Computed values

PBEsol on rescaled r2SCAN geometries run on Rh (rhodium) (space group Fm-3m), isolated [110] wire in vacuum, 0.81 nm in diameter,, 10 atoms per unit cell (remark: this method missed its lab check on elements' work functions) finished: work function = 4.85 eV
RPBE on rescaled r2SCAN geometries run on Os (osmium) (space group P63/mmc), isolated [2-1-10] wire in vacuum, 0.44 nm in diameter,, 3 atoms per unit cell (remark: this method missed its lab check on elements' work functions) finished: work function = 4.53 eV
RPBE on rescaled r2SCAN geometries run on MoSi2 (molybdenum disilicide) (space group I4/mmm), freestanding 0.68-nm-thick (110)-oriented thin film, 3 atomic layers thick, top surface covered by an ordered chlorine overlayer at 5.6 atoms nm⁻² (remark: this method missed its lab check on elements' work functions) finished: average work function of the top and bottom surfaces = 5.07 eV
r2SCAN+rVV10 run on 1T-TiS2 monolayer, free-standing, with adjacent upper-face and lower-face S vacancies at minimum separation and one Ta atom, adsorbed state, 46-atom supercell of the sheet finished: WF, atom side = 5.13 eV
rev-vdW-DF2//r2SCAN+rVV10 run on initially bare Al(100), after adsorbing 0.8 O per nm², 1.27 nm² cell (remark: a rebuilt layer, which a real surface needn't reach; r2SCAN+rVV10 missed its lab check on level shifts) finished: work function Φ = 4.33 eV, change in work function from the unmodified surface = -0.11 eV
PBEsol on rescaled r2SCAN geometries run on RuAl (ruthenium aluminide) (space group Pm-3m), isolated [110] wire in vacuum, 0.49 nm in diameter,, 6 atoms per unit cell, composition Al3Ru3 (remark: this method missed its lab check on elements' work functions; partly reconstructed from the ideal cut) finished: work function = 4.19 eV
r2SCAN+rVV10 run on clean Ru(0001), full inhibitor layer of butanethiol (bound by BuSH → C4H9S* + ½ H2), 1.57 nm² surface unit cell, packing density 5.7 molecules/nm² finished: work function Φ = 2.86 eV
r2SCAN meta-GGA run on CoSi2 (cobalt disilicide) (space group Fm-3m), freestanding 1.84-nm-thick (111)-oriented thin film, 18 atomic layers, Si termination top and bottom, bulk-truncated d_12(Si–Co) = 0.77 Å, ordered F adatoms (8.2 nm⁻²) on the top face only (remark: this method missed its lab check on elements' work functions; partly reconstructed from the ideal cut) finished: average work function of the top and bottom surfaces = 6.05 eV
rev-vdW-DF2 run on OH on RhAl(110) with mixed Al/Rh termination, surface cell area 1.01 nm² (remark: the surface itself rearranges; may be far too high, as forms that rebuild the surface were set aside) finished: surface work function at 15.8 adsorbates/nm² = 4.26 eV, mean Bader charge per adsorbate at 15.8 per nm² = -0.83 e
RPBE on rescaled r2SCAN geometries run on Ir (space group Fm-3m), free-standing 3.11 nm thick (111) film, 14 atomic layers (remark: this method missed its lab check on elements' work functions) finished: work function = 5.35 eV
r2SCAN on rescaled PBEsol geometries run on CoAl (cobalt aluminide) (space group Pm-3m), freestanding 0.73-nm-thick (111)-oriented thin film, 9 atomic planes thick, aluminum outermost on each side (remark: this method missed its lab check on elements' work functions) finished: work function = 4.65 eV
rev-vdW-DF2 run on layer of P(ads) on (Mo,N)-terminated β-Mo2N(001), surface cell area 1.08 nm² finished: surface work function at 18.5 adsorbates/nm² = 4.76 eV, mean Bader charge per adsorbate at 18.5 per nm² = -0.19 e
rev-vdW-DF2 run on adlayer of Cp on Si/Ti-terminated C54-TiSi2(131) (axes a < b < c), surface cell area 1.11 nm² finished: surface work function at 3.6 adsorbates/nm² = 4.11 eV, mean Bader charge per adsorbate at 3.6 per nm² = -0.53 e
r2SCAN+rVV10 run on clean Mo(110), inhibitor layer of chlorotrimethylsilane (bound by SiMe3Cl → SiC3H9* + Cl*), 1.54 nm² surface unit cell, packing density 0.7 molecules/nm² (remark: its electronic state is in doubt) finished: work function Φ = 4.09 eV
r2SCAN+rVV10 run on coherently strained Zn film on a MoS2 monolayer, 2 atomic layers finished: work function Φ = 4.35 eV, shortest interfacial bond length to substrate S = 2.46 Å, Bader charge per atom in the first layer = 0.14 e, absolute value of the Hirshfeld-projected spin moment per atom, top layer = 0.00 μ_B
r2SCAN+rVV10 run on pseudomorphic Os on monolayer h-BN, overlayer coverage Θ = 1 monolayer finished: work function Φ = 5.98 eV, shortest interfacial bond length to substrate N = 3.61 Å, Bader charge per atom in the first layer = 0.00 e, absolute value of the Hirshfeld-projected spin moment per atom, top layer = 0.61 μ_B, d-band centre of the outermost atomic layer, referenced to the Fermi energy = -1.68 eV
r2SCAN+rVV10 run on Co grown pseudomorphically on Ni(110), 3 atomic layers (remark: the program warned about an electronic state) finished: work function Φ = 4.60 eV, shortest interfacial bond length to substrate Ni = 2.46 Å, Bader charge per atom in the first layer = 0.12 e, absolute value of the Hirshfeld-projected spin moment per atom, top layer = 1.93 μ_B, d-band centre of the outermost atomic layer, referenced to the Fermi energy = -1.80 eV
r2SCAN+rVV10 run on V grown pseudomorphically on Ir(111), 2 atomic layers finished: work function Φ = 4.36 eV, shortest interfacial bond length to substrate Ir = 2.60 Å, Bader charge per atom in the first layer = 0.59 e, absolute value of the Hirshfeld-projected spin moment per atom, top layer = 1.29 μ_B, d-band centre of the outermost atomic layer, referenced to the Fermi energy = 0.66 eV
rev-vdW-DF2 run on Cu/1H-NbS2 monolayer with one upper-face S monovacancy (one Cu atom, no substrate), adsorbed state reached from the upper face, periodic substrate layer of 47 atoms finished: WF, atom side = 6.01 eV
r2SCAN+rVV10 run on coherently strained Au film on a MoS2 monolayer, overlayer coverage Θ = 1 monolayer finished: work function Φ = 6.08 eV, shortest interfacial bond length to substrate S = 2.68 Å, Bader charge per atom in the first layer = 0.01 e, absolute value of the Hirshfeld-projected spin moment per atom, top layer = 0.00 μ_B, d-band centre of the outermost atomic layer, referenced to the Fermi energy = -2.56 eV
RPBE//r2SCAN+rVV10 run on initially clean TiN(100) after adsorption of 22.4 F atoms per nm², 0.71 nm² surface cell (remark: a rebuilt layer, which a real surface needn't reach; the slab may be too thin) finished: work function Φ = 7.27 eV, change in work function from the unmodified surface = 4.64 eV
rev-vdW-DF2 run on CH3O adlayer on the Ru/Si-terminated RuSi(110) surface (CsCl structure), surface cell area 0.97 nm² (remark: the surface itself rearranges; at best metastable in rev-vdW-DF2; may be far too high, as forms that rebuild the surface were set aside) finished: surface work function at 10.3 adsorbates/nm² = 3.12 eV, mean Bader charge per adsorbate at 10.3 per nm² = -0.79 e, surface work function at 11.3 adsorbates/nm² = 2.72 eV, mean Bader charge per adsorbate at 11.3 per nm² = -0.79 e, surface work function at 12.3 adsorbates/nm² = 2.93 eV, mean Bader charge per adsorbate at 12.3 per nm² = -0.76 e
rev-vdW-DF2 run on F adlayer on IrSi(011) with Si termination, indexed with b < a < c, surface cell area 1.57 nm² (remark: the surface itself rearranges; lies above a mixture of thinner and denser layers in rev-vdW-DF2; may be far too high, as forms that rebuild the surface were set aside) finished: surface work function at 10.2 adsorbates/nm² = 6.97 eV, mean Bader charge per adsorbate at 10.2 per nm² = -0.83 e
r2SCAN+rVV10 run on one K atom on free-standing monolayer 1T-TiS2 with one S vacancy in the upper face, where it lands from above, in a periodic sheet of 47 atoms finished: WF, atom side = 4.25 eV
rev-vdW-DF2//r2SCAN+rVV10 run on clean Cu(111), 0.66 nm² surface cell finished: work function Φ = 5.06 eV
PBEsol on rescaled r2SCAN geometries run on WC (tungsten carbide) (space group P-6m2), isolated [2-1-10] wire in vacuum, 1.09 nm in diameter,, 26 atoms per unit cell, composition W13C13 (remark: this method missed its lab check on elements' work functions) finished: work function = 4.66 eV
rev-vdW-DF2 run on an adlayer of NH on Al-terminated Al3Ta(110), 1.4 nm² cell (remark: the surface itself rearranges) finished: surface work function at 10.8 adsorbates/nm² = 3.29 eV, surface work function at 12.9 adsorbates/nm² = 3.20 eV, surface work function at 15.1 adsorbates/nm² = 3.44 eV, mean Bader charge per adsorbate at 15.1 per nm² = -1.56 e
r2SCAN+rVV10 run on pseudomorphic Ni/TiN(111) with a clean, Ti-terminated substrate, 3 atomic layers (remark: the slab's magnetism may be an artefact) finished: work function Φ = 4.30 eV, shortest interfacial bond length to substrate Ti = 2.53 Å, Bader charge per atom in the first layer = -0.63 e, absolute value of the Hirshfeld-projected spin moment per atom, top layer = 1.01 μ_B, d-band centre of the outermost atomic layer, referenced to the Fermi energy = -1.78 eV
r2SCAN+rVV10 run on Ni grown pseudomorphically on Ta(110), 3 atomic layers finished: work function Φ = 4.39 eV, shortest interfacial bond length to substrate Ta = 2.49 Å, Bader charge per atom in the first layer = -0.43 e, absolute value of the Hirshfeld-projected spin moment per atom, top layer = 0.84 μ_B, d-band centre of the outermost atomic layer, referenced to the Fermi energy = -1.47 eV
rev-vdW-DF2 run on an adlayer of Me-amd on Si-terminated MnP-type RhSi(011) (axes b < a < c), 1.58 nm² cell, Me-amd: N,N'-dimethylacetamidinate finished: surface work function at 2.5 adsorbates/nm² = 2.70 eV, mean Bader charge per adsorbate at 2.5 per nm² = -0.71 e, surface work function at 3.2 adsorbates/nm² = 2.25 eV, mean Bader charge per adsorbate at 3.2 per nm² = -0.85 e, surface work function at 3.8 adsorbates/nm² = 3.17 eV, mean Bader charge per adsorbate at 3.8 per nm² = -0.80 e
rev-vdW-DF2 run on N adatom overlayer on Ni/Si-terminated NiSi(111), surface cell area 1.16 nm² (remark: the surface itself rearranges) finished: surface work function at 5.2 adsorbates/nm² = 5.05 eV, mean Bader charge per adsorbate at 5.2 per nm² = -2.10 e, surface work function at 10.4 adsorbates/nm² = 5.10 eV, mean Bader charge per adsorbate at 10.4 per nm² = -2.05 e, surface work function at 15.5 adsorbates/nm² = 5.24 eV, mean Bader charge per adsorbate at 15.5 per nm² = -2.00 e
r2SCAN meta-GGA run on TaN (tantalum nitride) (space group P-6m2), freestanding 0.72-nm-thick (0001)-oriented thin film, 5 atomic planes thick, tantalum outermost on each side (remark: this method missed its lab check on elements' work functions; magnetic here, unlike the bulk, perhaps spuriously) finished: work function = 5.18 eV